Calculated properties

* amorphous multicomponent oxide with In, Ga and Zn cations in a mole ratio of 5:1:6, O vacancy holding one H (charge 0; with one electron trapped on metals): r²SCAN (remark: not checked against measurements; a learned potential made the glass; such forms are almost never the stable ones; most sites may ionize in a larger cell; some sites aren't minima in HSE06; some sites have a separate and much higher structure than the next lower charge's) standard deviation of the full EPR spectrum due to In, Ga and H hyperfine coupling, averaged over 14 sites 278.0 mT, σ of the entire EPR pattern (In, Ga and H hfs), min of 14 sites 24.2 mT, second-moment width √M_2 of the whole EPR spectrum from In, Ga and H hyperfine couplings (highest of 14 sites) 738.2 mT, site-to-site variability (1σ) of the overall EPR envelope width, taken as a standard deviation, from In, Ga and H hyperfine structure (14 sites) 208.9 mT
* amorphous multicomponent oxide with In, Ga and Zn cations in a mole ratio of 1:3:6, O vacancy holding one H (charge 0; as H on metal; the missing O was bonded to 2 Ga and 2 Zn; nearest metals Ga at 1.8 Å, Ga at 2.1 Å, Zn at 2.5 Å, Zn at 2.9 Å and Zn at 2.9 Å): HSE06 on r2SCAN geometries (remark: not checked against measurements; a learned potential made the glass; this form is never the stable one in HSE06) In, Ga and H hyperfine-induced ESR width (SD of the full spectrum about its centre) 77.2 mT, standard deviation σ of the entire In, Ga and H hyperfine pattern in ESR after removing the nucleus with the largest contribution 51.1 mT, spin PR (fraction of the ~150-atom supercell) 0.053
* amorphous multicomponent oxide with In, Ga and Zn cations in a mole ratio of 1:4:1, O vacancy holding one H (charge 0; as H on metal; the missing O was bonded to 3 Ga and 1 Zn; nearest metals Ga at 1.7 Å, Ga at 1.9 Å, Ga at 2.5 Å, Zn at 2.7 Å and Ga at 3.6 Å): HSE06 on r2SCAN geometries (remark: not checked against measurements; a learned potential made the glass; it may ionize in a larger cell; this form is never the stable one in HSE06) In, Ga and H hyperfine-induced ESR width (SD of the full spectrum about its centre) 691.9 mT, standard deviation σ of the entire In, Ga and H hyperfine pattern in ESR after removing the nucleus with the largest contribution 22.8 mT, spin PR (fraction of the ~170-atom supercell) 0.028
* amorphous GaZnO_x (Ga/Zn = 1/5), O vacancy holding one H (charge 0; as H on metal; the missing O was bonded to 5 Zn; nearest metals Zn at 2.0 Å, Zn at 2.2 Å, Zn at 2.2 Å, Zn at 2.4 Å and Zn at 2.5 Å): HSE06 on r2SCAN geometries (remark: not checked against measurements; a learned potential made the glass; it may ionize in a larger cell; this form is never the stable one in HSE06) In, Ga and H hyperfine-induced ESR width (SD of the full spectrum about its centre) 2.1 mT, standard deviation σ of the entire In, Ga and H hyperfine pattern in ESR after removing the nucleus with the largest contribution 1.6 mT, spin PR (fraction of the ~150-atom supercell) 0.054
* amorphous InGaZnO4 of low density (5.53 g/cm³), O vacancy holding one H (charge 0; as H on metal; the missing O was bonded to 1 Ga and 2 Zn; nearest metals Zn at 1.6 Å, Zn at 1.8 Å, Ga at 2.2 Å, Zn at 3.3 Å and Ga at 3.3 Å): HSE06 on r2SCAN geometries (remark: not checked against measurements; a learned potential made the glass; this form is never the stable one in HSE06) In, Ga and H hyperfine-induced ESR width (SD of the full spectrum about its centre) 133.1 mT, standard deviation σ of the entire In, Ga and H hyperfine pattern in ESR after removing the nucleus with the largest contribution 6.1 mT, spin PR (fraction of the ~170-atom supercell) 0.023
* amorphous InZnO_x (In/Zn = 5/1), O vacancy with one H 2.6 Å away (charge 0; as H on metal; the missing O was bonded to 3 In; the metals nearest to the vacant site are In at 2.0 Å, In at 2.1 Å, In at 2.3 Å, Zn at 3.3 Å and Zn at 3.3 Å): LAK on r2SCAN geometries (remark: not checked against measurements; a learned potential made the glass; it may ionize in a larger cell; this form is never the stable one in HSE06) In, Ga and H hyperfine-induced ESR width (SD of the full spectrum about its centre) 367.1 mT, standard deviation σ of the entire In, Ga and H hyperfine pattern in ESR after removing the nucleus with the largest contribution 36.8 mT, spin PR (fraction of the ~170-atom supercell) 0.044
* amorphous multicomponent oxide with In, Ga and Zn cations in a mole ratio of 1:2:1, O vacancy with one H 3.8 Å away (charge 0; as H on metal; the missing O was bonded to 1 In and 2 Ga; the metals nearest to the vacant site are In at 1.5 Å, Ga at 1.8 Å, Zn at 2.3 Å, Ga at 2.8 Å and Zn at 3.7 Å): r²SCAN (remark: not checked against measurements; a learned potential made the glass; this form is never the stable one in HSE06) In, Ga and H hyperfine-induced ESR width (SD of the full spectrum about its centre) 309.3 mT, standard deviation σ of the entire In, Ga and H hyperfine pattern in ESR after removing the nucleus with the largest contribution 18.8 mT, spin PR (fraction of the ~170-atom supercell) 0.051
* amorphous In-Ga-Zn oxide (In:Ga:Zn = 1:1:2), O vacancy with one H 3.4 Å away (charge 0; as H on metal; the missing O was bonded to 1 Ga and 3 Zn; the metals nearest to the vacant site are Zn at 1.8 Å, Ga at 1.8 Å, Zn at 2.9 Å, Zn at 3.4 Å and Zn at 3.4 Å): r²SCAN (remark: not checked against measurements; a learned potential made the glass; this form is never the stable one in HSE06) In, Ga and H hyperfine-induced ESR width (SD of the full spectrum about its centre) 37.3 mT, standard deviation σ of the entire In, Ga and H hyperfine pattern in ESR after removing the nucleus with the largest contribution 7.1 mT, spin PR (fraction of the ~160-atom supercell) 0.047